the gas-phase reaction BH2(OH) → BH + H2O by ωB97M-V//PBE0-D3(BJ) (remark: not checked against measurements; the saddle lies below the separated products) -> single-step enthalpy barrier at 298 K 468.4 kJ/mol, one-step activation free energy at 298 K and 1 bar 465 kJ/mol, one-step activation free energy at 500 K and 1 bar 462 kJ/mol, one-step activation free energy at 700 K and 1 bar 459 kJ/mol
RuAl(110) slab with one C atom substituted at the Al site 2.1 Å below its Al/Ru-terminated surface, optimized geometry has C off its nominal site by r²SCAN+rVV10 on rescaled rev-vdW-DF2 geometries (remark: the same calculation in rev-vdW-DF2 missed its lab check on pure metals; the slab may have a lower magnetic state; metastable, as a structure with a displaced host atom lies lower) -> substitution energy of C for Al (C referenced to gas-phase CH₄ minus 2 H₂, Al to solid Al) 4.92 eV, E_seg (vs. equivalent site 4.2 Å deep, negative when this site is preferred) -0.27 eV
ZnInGaO₄ (IGZO) [R3m], Zr-for-In substitution (ZrIn), ordered approximant, 1e20 defects/cc, each with charge +1, excl. free-carrier scattering, directional avg. by HSE06 (partly with r²SCAN force constants) + T-matrix and Boltzmann transport (remark: the same calculation in r2SCAN missed its lab check on dopants that give free carriers; the defect's scattering is probably a little low; the change in the bonds probably reaches beyond the atoms calculated; the real, disordered material conducts heat much less well; probably a little high, from the phonon mesh) -> reduction in lattice thermal conductivity at room temperature 7.4 %, additional thermal resistivity at room temperature 3.1 m K/kW
Ru4 cluster adsorbed on monolayer WSe₂, most stable cluster geometry obtained, surface reaction not included by HSE06+D3(BJ)//r²SCAN+rVV10 (remark: the same calculation in r2SCAN+rVV10 missed its lab check) -> −E_form per atom of the adsorbed cluster, relative to isolated adatoms (positive = stable) 0.81 eV, cluster binding energy per atom with respect to atoms in vacuum (> 0 if bound) 2.96 eV
acetylacetone (enol) adsorbed on bare α-quartz SiO2(0001), closed by siloxane bridges, not dissociated, surface concentration 0.70E14 cm-2 by HSE06-D3//r²SCAN+rVV10 (remark: not checked against measurements) -> adsorption energy E_ads (negative = exothermic) -0.55 eV
Si(110) with adsorbed H covering the rest of the surface, band of the Ge-H stretch of GeH bonded to two Ge and two Si (one mode per cell) at the reacting site after the step GeH3* → GeH* + H2(g) (at two bonded surface atoms (Ge-GeH3 and Ge-H)), cell area 1.3 nm² by rev-vdW-DF2 (remark: not checked against measurements; the product may have lower forms) -> IR band intensity per simulation cell (electric field along the surface normal) 5.2 km/mol
gas-phase dissociative ionization e⁻ + 4-FC6H4NH2 → C6H4F (SMILES Fc1cc[c]cc1) + NH2⁺ + 2 e⁻, parent molecule: 4-fluoroaniline by B2GP-PLYP-D3(BJ)//ωB97X-D3(BJ) (remark: this method's mean absolute error is over its lab check's limit) -> E_th (thermochemical, 0 K) 15.49 eV
perovskite CaHfO3, (111) film at +2% biaxial strain, space group P21/c, pseudocubic axes a ≤ b ≤ c, single domain at 0 K and fixed strain by r²SCAN+rVV10 with PBEsol's Born charges and ε∞ (remark: not checked against measurements) -> Tr(ε_static)/3 30.7, out-of-plane static κ 29.4, static dielectric constant ε_0 in the a direction 24.9, b-axis static dielectric constant 24.9, static dielectric constant along c 42.4
short-circuited TiN(111)/HfO₂(001)/TiN(111) capacitor with a polar Pca2_1 film and Ti-terminated electrodes, NaCl-type TiN strained onto a film of 6 cation planes, sharp-interface monodomain model, polarization relative to the cubic CaF₂-type structure by spin-polarized r²SCAN+rVV10 on geometries relaxed without spin (remark: the same calculation in HSE06 missed its lab check; the film is so thin that its interfaces distort its middle) -> E_C − E_F at the interface that the polarisation points away from 1.11 eV, electron barrier Φ_e at the interface with positive bound polarization charge 1.19 eV, Schottky barrier for holes Φ_Bp (P away from the contact) 3.84 eV, Schottky barrier for holes Φ_Bp (P toward the contact) 3.76 eV
amorphous In-Ga-Zn-O (In:Ga:Zn = 5:1:6), O atom (bonded to 3 In and 1 Zn; to 2 In and 2 Zn without the defect; 3.80 Å from the defect) at interstitial H (charge -1; as a hydroxyl; nearest metals Zn at 2.4 Å, In at 2.6 Å, In at 2.8 Å, In at 2.9 Å and In at 3.1 Å) by LAK on r²SCAN geometries (remark: such values missed their lab check; a learned potential made the glass; metals trap two of the electrons, and in HSE06 such forms are almost never as stable as charge +1; includes a lasting rearrangement of the glass) -> ¹⁷O NMR quadrupolar coupling parameter C_Q 3.21 MHz
a parallel bilayer of MoSe2 sliding from AbA BcB to AbA CaC stacking, under a vertical pressure of 2 GPa, sites lettered from the bottom, anions in capitals by rev-vdW-DF2 (remark: not checked against measurements; sensitive to the choice of valence shells) -> activation energy for interlayer sliding 30.85 meV per unit cell, sliding energy barrier per unit area 3.283 meV Å⁻², max. interlayer shear stress 870 MPa
4H-carborundum [P6₃mc], Zn-for-Si substitution (ZnSi), charge-state-specific ground-state geometry by HSE (remark: not checked against measurements) -> ΔV_rel (q = -2, E_F = E_V) 5.9 Å3, ΔV_rel (q = -2, E_F = E_C) 5.1 Å3, biaxial strain coefficient of the formation energy ((001) plane, tensile strain positive) in charge state -2, Fermi energy at the valence-band maximum -90 meV/%, strain derivative of the defect formation energy under uniaxial tension along [100], charge state -2, Fermi level at the VBM -35 meV/%
zinc-blende SiGe, C at an interstitial site (Cᵢ), an ordered alloy, charge -1, spin 1/2, about Cs symmetry, nucleus: Si with 1 C at 1.78 Å and 3 Ge at 2.37 to 2.51 Å, 2.79 Å from the atom with the most spin by DD-PBE0 on HSE06 geometries -> Voronoi spin population of the atom 0.017 electrons
4H-SiC (P63mc) doped with germanium to 3.0×10²¹ cm⁻³ (6.25% of the carbon sites), charge-neutral periodic doping, hexagonal site bonded to 4 silicon atoms, cell fixed to the undoped r2SCAN lattice, dopant site symmetry 3m, no spin-orbit interaction by r²SCAN (remark: not checked against measurements; another form is close in energy, and other methods may prefer it; the conduction band edge is ill-defined) -> energy shift on doping of the lowest component of the split conduction band minimum -0.477 eV, unfolding weight of the lowest-energy CBM sublevel 22 %, doping-induced shift of the second-lowest level of the split conduction band edge -0.117 eV, spectral weight of the second-lowest level of the split conduction band edge 8 %, doping-induced shift of the third-lowest sublevel of the split conduction band edge 0.130 eV, spectral weight of the third-lowest level into which the conduction band edge splits 62 %
Mo(110) whose terrace holds 3.6 F atoms per nm², etch step *MoF4 + *F → MoF5(g) (the Mo is an adatom, and takes F from the terrace), 1.12 nm² surface cell by rev-vdW-DF2//r²SCAN+rVV10 (remark: not checked against measurements; a higher saddle may lie on the way; its electronic state is in doubt) -> ΔE‡ 0.91 eV
gas-phase reaction MoO2Br2 + B(OH)(OSiH3)2 → MoO2(OB(OSiH3)2)Br + HBr, second reactant: a molecular model of boron's hydroxyl; surface modeled: silica by ωB97X-D3(BJ) (remark: another of the model's groups binds in the highest saddle, which may lie too low) -> ΔS‡ (298 K, 1 bar, singlet path, vs. separated reactants) -183.5 J/(mol K), zero-point vibrational energy contribution to the enthalpy of activation from separated reactants along the singlet path -12.9 kJ/mol